DFT results

second intermediate in the aqueous cleavage of the Ge-Si bond of Ge(OH)3-SiH3 (a cluster model of SiGe) by water, 3 further explicit waters, in pure water, associative path; at this point: with the bond broken and a new group on the center by ωB97M-V/SMD//B3LYP-D4 → intrinsic atomic orbital partial charge on the central germanium atom 1.79 e, IAO charge on the leaving Si -0.25 e
fifth transition state in the aqueous cleavage of the Ge-Sn bond of GeF3-SnH3 (a cluster model of GeSn) by HF, 3 further explicit waters, etchant at 1 mol/L, associative path; at this point: H transfer by ωB97M-V/SMD//B3LYP-D4 → intrinsic atomic orbital partial charge on the central germanium atom 1.94 e, IAO charge on the leaving Sn 0.15 e
the intermediate in the aqueous cleavage of the Ge-Ge bond of GeH2(GeH3)-GeH3 (a cluster model of germanium) by water, 3 further explicit waters, in pure water, direct path with no adduct; at this point: with the bond broken and a new group on the center by ωB97M-V/SMD//B3LYP-D4 → intrinsic atomic orbital partial charge on the central germanium atom 0.66 e, IAO charge on the leaving Ge -0.29 e, Wiberg bond index (WBI) for the new Ge-O bond 0.60
the second transition state in the aqueous cleavage of the Ge-Si bond of GeH2(SiH3)-SiH3 (a cluster model of SiGe) by OH⁻ with N(CH3)4⁺, 3 further explicit waters, etchant at 1 mol/L, its parts already together, direct path with no adduct; at this point: H transfer by ωB97M-V/SMD//B3LYP-D4 → intrinsic atomic orbital partial charge on the central germanium atom 0.62 e, IAO charge on the leaving Si 0.02 e
second transition state in the aqueous cleavage of the Ge-H bond of GeH(GeH3)2-H (a cluster model of germanium) by OH⁻, no further explicit waters, etchant at 1 mol/L, direct path with no adduct; at this point: H transfer by ωB97M-V/SMD//B3LYP-D4 → intrinsic atomic orbital partial charge on the central germanium atom 0.58 e, IAO charge on the leaving H -0.57 e
fourth transition state in the aqueous cleavage of the Ge-Si bond of Ge(OH)2F-SiH3 (a cluster model of SiGe) by HF2⁻, 3 further explicit waters, etchant at 1 mol/L, associative path; at this point: 2 H transfers by ωB97M-V/SMD//B3LYP-D4 → intrinsic atomic orbital partial charge on the central germanium atom 1.87 e, IAO charge on the leaving Si -0.26 e
third transition state in the aqueous cleavage of the Ge-Ge bond of Ge(GeH3)(SiH3)(OH)-GeH3 (a cluster model of SiGe) by HF2⁻, 3 further explicit waters, etchant at 1 mol/L, direct path with no adduct; at this point: 2 H transfers by ωB97M-V/SMD//B3LYP-D4 → intrinsic atomic orbital partial charge on the central germanium atom 0.98 e, IAO charge on the leaving Ge -0.28 e
the second intermediate in the aqueous cleavage of the Ge-Sn bond of Ge(OH)3-SnH3 (a cluster model of GeSn) by F⁻, 3 further explicit waters, etchant at 1 mol/L, associative path; at this point: with the bond broken and a new group on the center by ωB97M-V/SMD//B3LYP-D4 → intrinsic atomic orbital partial charge on the central germanium atom 1.83 e, IAO charge on the leaving Sn -0.16 e, Wiberg bond index (WBI) for the new Ge-F bond 0.62
second transition state in the aqueous cleavage of the Ge-Ge bond of Ge(GeH3)(SiH3)(OH)-GeH3 (a cluster model of SiGe) by HF2⁻, 3 further explicit waters, etchant at 1 mol/L, direct path with no adduct; at this point: Ge-F forms and 3 H transfers by ωB97M-V/SMD//B3LYP-D4 → intrinsic atomic orbital partial charge on the central germanium atom 0.95 e, IAO charge on the leaving Ge -0.42 e, WBI(Ge–F, forming) 0.20
third intermediate in the aqueous oxidation of the Ge-Si bond of Ge(OSiH3)3-SiH3 (a cluster model of SiGe under its native oxide) by HO2⁻, 3 further explicit waters, etchant at 1 mol/L, multistep oxidation; at this point: with the bond broken and nothing in its place by ωB97M-V/SMD//B3LYP-D4 → intrinsic atomic orbital partial charge on the central germanium atom 0.84 e, IAO charge on the leaving Si 1.00 e
third transition state in the aqueous cleavage of the Ge-H bond of Ge(OH)3-H by F⁻, 3 further explicit waters, etchant at 1 mol/L, associative path; at this point: 2 H transfers by ωB97M-V/SMD//B3LYP-D4 → intrinsic atomic orbital partial charge on the central germanium atom 1.82 e, IAO charge on the leaving H -0.48 e
second transition state in the aqueous cleavage of the Ge-Ge bond of GeH3-GeH3 (a cluster model of germanium) by water, 3 further explicit waters, in pure water, direct path with no adduct; at this point: H transfer by ωB97M-V/SMD//B3LYP-D4 → intrinsic atomic orbital partial charge on the central germanium atom 0.82 e, IAO charge on the leaving Ge -0.23 e